Computed values

[HSE06 on r2SCAN geometries] amorphous In-Ga oxide (In:Ga = 1:5), O atom (bonded to 4 Ga; 2.64 Å from the defect) at interstitial H (charge -1; as H on metal; nearest metals Ga at 1.6 Å, Ga at 2.1 Å, In at 2.9 Å, Ga at 3.0 Å and Ga at 3.0 Å) (remark: such values missed their lab check; a learned potential made the glass; usually not the lowest form at this charge): ¹⁷O C_Q = -1.84 MHz
[LAK on r2SCAN geometries] amorphous ternary oxide containing indium and gallium in a mole ratio of 1 to 1, O atom (bonded to 3 Ga; 3.12 Å from the defect) at an O vacancy (charge 0; the missing O was bonded to 1 In and 2 Ga; nearest metals Ga at 1.5 Å, In at 1.6 Å, Ga at 2.6 Å, Ga at 3.3 Å and In at 3.4 Å) (remark: such values missed their lab check; a learned potential made the glass): ¹⁷O C_Q = 4.32 MHz
[LAK on r2SCAN geometries] amorphous In-Ga-Zn-O (In:Ga:Zn = 5:1:6), O atom (bonded to 1 In and 3 Zn; 3.28 Å from the defect) at an O vacancy (charge +2; the missing O was bonded to 1 In, 1 Ga and 2 Zn; nearest metals Zn at 1.9 Å, Zn at 2.2 Å, Ga at 2.4 Å, In at 2.6 Å and Zn at 3.1 Å) (remark: such values missed their lab check; a learned potential made the glass): ¹⁷O C_Q = -2.23 MHz
[r²SCAN] amorphous In-Ga-Zn oxide (In:Ga:Zn = 1:4:1), O atom (bonded to 1 In and 2 Ga; 3.70 Å from the defect) at interstitial H (charge -1; as a hydroxyl; nearest metals Ga at 2.5 Å, Ga at 2.6 Å, In at 2.8 Å, Ga at 2.8 Å and Ga at 3.6 Å) (remark: such values missed their lab check; a learned potential made the glass; metals trap two of the electrons, and in HSE06 such forms are almost never as stable as charge +1): ¹⁷O C_Q = 3.46 MHz, electric field gradient asymmetry parameter = 0.42
[r²SCAN] amorphous In-Ga oxide (In:Ga = 1:2), O atom (bonded to 3 Ga; 3.08 Å from the defect) at interstitial H (charge -1; as H on metal; nearest metals Ga at 1.5 Å, In at 2.7 Å, Ga at 2.8 Å, Ga at 3.5 Å and Ga at 3.6 Å) (remark: such values missed their lab check; a learned potential made the glass; usually not the lowest form at this charge; includes a lasting rearrangement of the glass): ¹⁷O C_Q = 5.34 MHz, electric field gradient asymmetry parameter = 0.51
[HSE06 on r2SCAN geometries] amorphous ternary oxide containing indium and gallium in a mole ratio of 2 to 1, O atom (bonded to 2 In and 1 Ga; to 3 In and 1 Ga without the defect; 4.00 Å from the defect) at interstitial H (charge -1; as a hydroxyl; nearest metals In at 2.6 Å, In at 2.6 Å, Ga at 2.8 Å, Ga at 2.9 Å and In at 2.9 Å) (remark: such values missed their lab check; a learned potential made the glass; it may ionize in a larger cell; metals trap two of the electrons, and in HSE06 such forms are almost never as stable as charge +1; includes a lasting rearrangement of the glass): ¹⁷O C_Q = 5.11 MHz
[LAK on r2SCAN geometries] amorphous In-Ga-Zn oxide (In:Ga:Zn = 2:1:3), O atom (bonded to 1 In, 1 Ga and 1 Zn; to 1 In, 1 Ga and 2 Zn without the defect; 2.55 Å from the defect) at an O vacancy (charge 0; the missing O was bonded to 2 In, 1 Ga and 1 Zn; nearest metals In at 2.3 Å, In at 2.4 Å, Zn at 2.5 Å, Ga at 3.0 Å and Zn at 3.2 Å) (remark: such values missed their lab check; a learned potential made the glass): ¹⁷O C_Q = 5.51 MHz
[r²SCAN] amorphous ternary oxide containing gallium and zinc in a mole ratio of 2 to 1, O atom (bonded to 2 Ga and 1 Zn; 2.57 Å from the defect) at an O vacancy (charge 0; the missing O was bonded to 2 Ga and 2 Zn; nearest metals Zn at 2.1 Å, Ga at 2.2 Å, Ga at 2.2 Å, Zn at 2.3 Å and Ga at 3.5 Å) (remark: such values missed their lab check; a learned potential made the glass): ¹⁷O C_Q = 5.34 MHz, electric field gradient asymmetry parameter = 0.40
[r²SCAN] amorphous ternary oxide containing gallium and zinc in a mole ratio of 1 to 5, O atom (bonded to 1 Ga and 3 Zn; 3.73 Å from the defect) at interstitial H (charge -1; as a hydroxyl; nearest metals Zn at 2.3 Å, Zn at 2.3 Å, Zn at 2.4 Å, Zn at 2.6 Å and Zn at 2.9 Å) (remark: such values missed their lab check; a learned potential made the glass; it may ionize in a larger cell; metals trap two of the electrons, and in HSE06 such forms are almost never as stable as charge +1; includes a lasting rearrangement of the glass): ¹⁷O C_Q = 3.02 MHz, electric field gradient asymmetry parameter = 0.83
[LAK on r2SCAN geometries] amorphous ternary oxide containing indium and zinc in a mole ratio of 1 to 2, O atom (bonded to 1 In and 3 Zn; to 4 Zn without the defect; 2.81 Å from the defect) at an O vacancy holding one H (charge +1; as H on metal; the missing O was bonded to 2 In and 2 Zn; nearest metals Zn at 1.9 Å, In at 2.0 Å, Zn at 2.3 Å, In at 2.4 Å and Zn at 3.3 Å) (remark: such values missed their lab check; a learned potential made the glass): ¹⁷O C_Q = -2.34 MHz
[LAK on r2SCAN geometries] amorphous In-Zn oxide (In:Zn = 1:5), O atom (neighbours Zn at 1.94 Å (which has 4 O), Zn at 1.95 Å (4 O), Zn at 2.02 Å (4 O), In at 2.23 Å (6 O); 3.99 Å from the defect) at an O vacancy (charge 0; the missing O was bonded to 2 In and 2 Zn; nearest metals In at 1.2 Å, Zn at 2.0 Å, In at 2.5 Å, Zn at 2.7 Å and Zn at 3.6 Å) (remark: such values missed their lab check; a learned potential made the glass): ¹⁷O C_Q = 2.09 MHz, electric field gradient asymmetry parameter = 0.50
[r²SCAN] amorphous In-Zn oxide (In:Zn = 2:1), O atom (bonded to 3 In; 3.97 Å from the defect) at an O vacancy (charge +2; the missing O was bonded to 2 In and 1 Zn; nearest metals In at 2.4 Å, Zn at 2.6 Å, In at 2.8 Å, In at 3.0 Å and In at 3.1 Å) (remark: such values missed their lab check; a learned potential made the glass): ¹⁷O C_Q = 4.53 MHz, electric field gradient asymmetry parameter = 0.71